rev-vdW-DF2 gives the band of the antisymmetric deformation of CH3 bonded to Si (mixed with the antisymmetric deformation of CH3 bonded to N; 4 modes per cell) at the reacting site before the step O-H* + O-SiMe2(NMe2)* → (O)2SiMe2* + HNMe2 (earlier: SiMe2(NMe2)2 binds at O-H and loses NMe2 as HNMe2) on surface-hydroxylated α-Al2O3(0001) with bridge-bonded OH at an areal density of 15.3 nm⁻² (simulation cell of 1.4 nm²) (remark: not checked against measurements) an infrared intensity (per cell, field normal to the surface) of 0.1 km/mol.

rev-vdW-DF2 predicts that the band of the O-H stretch of weakly hydrogen-bonded OH bonded to Si (2 modes per cell) at the reacting site after the step In-O-H* + HfCl4 → In-O-HfCl3* + HCl (earlier: InMe3 binds at O-H and loses Me as CH4, then H2O replaces the grafted group's Me with OH, releasing CH4 (twice)) on OH-terminated α-cristobalite SiO2(101) with 4.9 single Si-OH groups per nm² (simulation cell of 1.6 nm²) (remark: not checked against measurements; the product may have lower forms) has an infrared intensity (per cell, field normal to the surface) of 120 km/mol.

rev-vdW-DF2 gives the band of the scissor of NH2 bonded to Si (4 modes per cell) at the reacting site after the step Ru(dmbd)(CO)3 → Ru(dmbd)(CO)2* + CO (dmbd = 2,3-dimethylbutadiene) on β-Si3N4(0001) with 6.0 NH2 and 6.0 NH per nm² (1.5 nm² cell) (remark: not checked against measurements; the product may have lower forms) an infrared intensity (per cell, field normal to the surface) of 81 km/mol.

DFT-PBEsol predicts that the band of the twist of BH2 bonded to two Ge (mixed with the wag of H bonded to B and Ge; one mode per cell) at the reacting site after the step B2H6(g) → BH3* + BH3(g) (at two bonded surface atoms (bare Ge and bare Ge)) on (110)-oriented silicon with hydrogen surface termination outside the reaction site (simulation cell of 1.3 nm²) (remark: not checked against measurements; the product may have lower forms; rough, from few k-points) has an infrared intensity (per cell, summed over both in-plane directions) of 58 km/mol.

DFT-PBEsol gives the band of the O-H stretch of weakly hydrogen-bonded OH bonded to two Zn (one mode per cell) at the reacting site after the step O-H* + HfCl4 → O-HfCl3* + HCl on amorphous InGaZnO4 surface model (OH coverage = 6.9 nm⁻²) (simulation cell of 1.2 nm²) (remark: not checked against measurements; one small patch, and a learned potential made the glass; the product may have lower forms; rough, from few k-points) an infrared intensity (per cell, summed over both in-plane directions) of 260 km/mol.

DFT-PBEsol predicts that the band of the W-F stretch of F bonded to Ru and W (mixed with the skeletal bend at W bonded to five F and three Ru; the lower in wavenumber of 2 such; one mode per cell) at the reacting site after the step WF6 → WF5* + F* on clean Ru(0001) (simulation cell of 1.0 nm²) (remark: not checked against measurements; the product may have lower forms) has an infrared intensity (per cell, field normal to the surface) of 0.0 km/mol.

DFT-PBEsol gives the band of the antisymmetric Mo-F stretch of F bonded to Mo (mixed with the Mo-O stretch of OH bonded to Hf and Mo; one mode per cell) at the reacting site after the step O-MoF5* + H2O → O-MoF4(OH)* + HF (earlier: MoF6 binds at O-H and loses F as HF) on hydroxylated m-HfO2(-111) surface (OH coverage: 2.3 nm⁻² terminal, 2.3 nm⁻² bridging) (simulation cell of 1.3 nm²) (remark: not checked against measurements; other bonds also changed, which the equation doesn't show; the product may have lower forms) an infrared intensity (per cell, field normal to the surface) of 0.4 km/mol.

DFT-PBEsol gives the band of the C-H stretch of CH bonded to two C and two W (mixed with the C-H stretch of CH bonded to two C and W; 2 modes per cell) at the reacting site after the step RuCp2 → Ru(C5H5)* + C5H5* on clean W(110) (simulation cell of 1.1 nm²) (remark: not checked against measurements; the product may have lower forms) an infrared intensity (per cell, field normal to the surface) of 0.1 km/mol.